{"compound": "calcium strontium tin oxide (CaSrSn2O6)", "space_group": "Fm-3m, #225", "method": "MACE-MPA-0+D3(BJ) (machine-learned potential)", "formation energy [eV per atom]": -2.41}
{"compound": "TlNiOF3", "space_group": "P21, #4", "method": "PBE+U", "formation energy [eV per atom]": -1.81}
{"compound": "Sn2S2SeTe", "space_group": "P3m1, #156", "method": "PBE", "remark": "doubtful: it includes the strain energy of another functional's geometry", "formation energy [eV per atom]": -0.06}
{"compound": "indium gallium aluminum antimonide (InGaAlSb3)", "space_group": "Imm2, #44", "method": "PW91", "formation energy [eV per atom]": -0.17}
{"compound": "nickel bismuth tin oxide (NiBi2SnO6)", "space_group": "Cm, #8", "method": "PBE", "remark": "not the ground state", "formation energy [eV per atom]": -1.12}
{"compound": "HfWS3Se", "space_group": "P3m1, #156", "method": "PBE+D3(BJ)", "formation energy [eV per atom]": -1.03}
{"compound": "hafnium niobium aluminum carbide (HfNbAlC)", "space_group": "P-3m1, #164", "system": "P-3m1 ordering, 17% unlike pairs", "method": "PET-MAD-S 1.6 (machine-learned potential)", "formation energy [eV per atom]": -0.70}
{"compound": "MnPO3", "space_group": "C2/m, #12", "method": "rev-vdW-DF2", "formation energy [eV per atom]": -1.74}
{"compound": "aluminum indium gallium oxide (AlIn2GaO6)", "space_group": "R3, #146", "method": "PBE", "formation energy [eV per atom]": -1.86}
{"compound": "B5AsSb4", "space_group": "R3m, #160", "method": "WC", "formation energy [eV per atom]": 0.31}
{"compound": "Sc4Se3Te3", "space_group": "Cm, #8", "method": "SevenNet-0 (machine-learned potential)", "remark": "doubtful: it includes the strain energy of another functional's geometry", "formation energy [eV per atom]": -1.31}
{"compound": "copper zinc vanadium oxide (Cu3ZnV8O16)", "space_group": "C2, #5", "method": "PBE+U", "formation energy [eV per atom]": -2.14}
{"compound": "Ag-Ni-Sn compound AgNiSn2", "space_group": "P-3m1, #164", "method": "PBEsol", "remark": "doubtful: it includes the strain energy of another functional's geometry", "formation energy [eV per atom]": -0.15}
{"compound": "MoReS3Se", "space_group": "Pmm2", "method": "optB88-vdW", "remark": "doubtful: it includes the strain energy of another functional's geometry", "formation energy [eV per atom]": -0.65}
{"compound": "lanthanum yttrium aluminum oxide (LaYAl2O6)", "space_group": "I-42m, #121", "method": "PBEsol", "formation energy [eV per atom]": -3.38}
{"compound": "Ti2Si3C3Sn2", "space_group": "R3m", "method": "PBEsol", "formation energy [eV per atom]": 0.29}
{"compound": "Ca4SbB3O10", "space_group": "Cm, #8", "method": "PBE", "formation energy [eV per atom]": -2.64}
{"compound": "Ni8GeSi7", "space_group": "R3, #146", "method": "PBEsol", "formation energy [eV per atom]": -0.46}
{"compound": "TiHfSrBaO6", "space_group": "F-43m, #216", "method": "PBE", "remark": "doubtful: it includes the strain energy of another functional's geometry", "formation energy [eV per atom]": -3.17}
{"compound": "sodium lead vanadium fluoride (NaPbV2F9)", "space_group": "C2/c, #15", "method": "PBE+U", "formation energy [eV per atom]": -3.09}
{"compound": "Ru-Ir-Ni compound Ru2IrNi", "space_group": "P-6m2, #187", "method": "vdW-DF2", "formation energy [eV per atom]": 0.07}
{"compound": "nickel manganese niobium oxide (NiMn2NbO8)", "space_group": "C2/c, #15", "method": "PBE+U", "formation energy [eV per atom]": -1.84}
{"compound": "gallium aluminum nitride (GaAlN2)", "space_group": "Pm, #6", "method": "r²SCAN", "remark": "doubtful: it includes the strain energy of another functional's geometry", "formation energy [eV per atom]": -1.16}
{"compound": "Lu-In-Sn compound LuInSn", "space_group": "Imma, #74", "method": "PET-OMAD-S (machine-learned potential)", "formation energy [eV per atom]": -0.27}
{"compound": "MgPbO2", "space_group": "P4mm", "method": "r²SCAN", "remark": "doubtful: it includes the strain energy of another functional's geometry", "formation energy [eV per atom]": -1.92}
{"compound": "AlGa3N2As2", "space_group": "P3m1, #156", "method": "PBEsol", "formation energy [eV per atom]": -0.25}
{"compound": "strontium indium niobium oxide (Sr2InNbO6)", "space_group": "P4/mmm, #123", "method": "SevenNet-0 (machine-learned potential)", "formation energy [eV per atom]": -2.52}
{"compound": "manganese platinum nickel antimonide (Mn3PtNi2Sb3)", "space_group": "P3m1, #156", "method": "PBEsol", "formation energy [eV per atom]": -0.19}
{"compound": "HgLiB2C2", "space_group": "P-3m1, #164", "method": "rVV10", "formation energy [eV per atom]": -0.03}
{"compound": "InAl3B2N6", "space_group": "P1, #1", "method": "MS2", "remark": "doubtful: it includes the strain energy of another functional's geometry", "formation energy [eV per atom]": -1.01}
{"compound": "magnesium zinc oxide (MgZnO2)", "space_group": "P3m1, #156", "method": "r²SCAN", "remark": "doubtful: it includes the strain energy of another functional's geometry", "formation energy [eV per atom]": -2.29}
{"compound": "Bi2Ba4PN", "space_group": "Amm2, #38", "method": "PET-MAD-S 1.6 (machine-learned potential)", "formation energy [eV per atom]": -0.82}